SiGeTe2I2 [P-1, #2]
functional: LDA
remark: doubtful: it includes the strain energy of another functional's geometry
heat of formation: -0.25 eV/atom

NbRhCo2 [P4/mmm, #123]
functional: SevenNet-l3i5 (machine-learned potential)
heat of formation: -0.24 eV/atom